Computed values

Compound; Space group; System; Theory; Remark; Result
LaYTa2O8; C2; -; DFT-PBE; -; "distance from oxygen to the closest atom in its first coordination shell 1.868 Å; first-shell O bond distance (max.) 1.954 Å"
GeSi2O6; C2; -; DFT-PBEsol; -; "distance from oxygen to the closest atom in its first coordination shell 1.623 Å; first-shell O bond distance (max.) 1.743 Å"
beta′-molybdic oxide; P21/c; -; DFT-PBEsol; -; "distance from oxygen to the closest atom in its first coordination shell 1.730 Å; first-shell O bond distance (max.) 1.904 Å"
γ-HAlO2; Cmc21; -; PBE+D3(BJ); doubtful; distance from oxygen to the closest atom in its first coordination shell 1.013 Å
HfTi2VO8; Pm; +2.4% uniaxial strain along [100]; DFT-r2SCAN; doubtful; distance from oxygen to the closest atom in its first coordination shell 1.799 Å
ice VIII (water); -; -0.5% biaxial strain in the (001) plane; PBE+D3(BJ); doubtful; "distance from oxygen to the closest atom in its first coordination shell 0.991 Å; first-shell O bond distance (max.) 0.991 Å"
BST50; Cm; -; DFT-PBEsol; -; "distance from oxygen to the closest atom in its first coordination shell 1.876 Å; first-shell O bond distance (max.) 2.084 Å"
SnGeSi2O8; C2; -; DFT-PBE; -; "distance from oxygen to the closest atom in its first coordination shell 1.647 Å; first-shell O bond distance (max.) 1.771 Å"
Na2H2OS; Pm; -; DFT (LDA); -; "distance from oxygen to the closest atom in its first coordination shell 0.978 Å; first-shell O bond distance (max.) 0.978 Å"
WMoO6; P4mm; -; DFT-PBE; doubtful; distance from oxygen to the closest atom in its first coordination shell 1.714 Å
Ce3ZrO8; C2/m; -; DFT-PBEsol; -; "distance from oxygen to the closest atom in its first coordination shell 2.203 Å; first-shell O bond distance (max.) 2.753 Å"